Crystal  Symmetry  System  Method  Remark  Work function Φ [eV]
N5Nb2Zr3(100) slab  C2/m  13.8 Å slab  GGA-PBEsol  -  4.5
MgN2V(10-10) slab  R-3m  5.0 Å slab  GGA-PBEsol  -  3.8
Mo3TaTi2(11-20) slab  P3m1  6.8 Å slab  HSE  -  4.8
GaSb2Y6(10-10) slab  P-62m  21.2 Å slab  GGA-PBEsol  -  3.2
MgPt2Y(110) slab  Fm-3m  4.7 Å slab  r²SCAN+SOC  -  3.2
Mg5MnPt6  Immm  (001) surface, 6.2 Å film  HSE  -  4.2
AuPd2Pt(11-20) slab  C2/m  6.9 Å slab  vdW-DF2  -  5.0
Ge2NdRu2(100) slab  I4/mmm  4.2 Å slab  vdW-DF2  -  4.1
CuGaSi2Sr(100) slab  I-4m2  4.3 Å slab  GGA-PBEsol  -  3.6
BaPdSn3  -  (100)-oriented slab, ≈10 Å thick, Pd → Pt substitution at the outermost Pd sites  HSE  -  3.9
Ga6Ir4Y(001) slab  I-42m  4.6 Å slab  HSE  -  4.9
F3Nb2O2(001) slab  C2/c  8.1 Å slab  r²SCAN+rVV10  -  3.8
AlPtY4Zn2(11-20) slab  R-3m  7.5 Å slab  r²SCAN  -  3.6
Al3Mn2Si2(010) slab  Cm  7.5 Å slab  r²SCAN  doubtful  4.3
Te3TiZr(010) slab  P2_1/m  7.6 Å slab  GGA-PBEsol  -  4.6
Au4Zn(10-11) slab  R-3m  10.0 Å slab  vdW-DF2  -  5.1
Al2B2Ru3(100) slab  Cmmm  6.0 Å slab  r²SCAN  -  4.1
Mo3Nb2Ta(010) slab  Amm2  9.6 Å slab  HSE  -  3.7
Zr3TiAs4  P3m1  (11-20) surface, 5.6 Å film  r²SCAN+SOC  -  4.1
Ru3Si2Zn(101) slab  P4/mmm  11.1 Å slab  r²SCAN  -  4.4
Hf3In3Zr(0001) slab  P6_3/m  12.5 Å slab  r²SCAN+SOC  -  4.2
Mg2Ru2Sn  -  (100)-oriented slab, film thickness ~10 Å, plane indexed on the ordered lattice, Zn replacing the outermost Mg atoms  GGA-PBEsol  -  4.3
BaGe2Mg2(100) slab  I4/mmm  9.2 Å slab  DFT-LDA  -  2.7
PtRh3(100) slab  I4/mmm  5.7 Å slab  HSE  -  5.1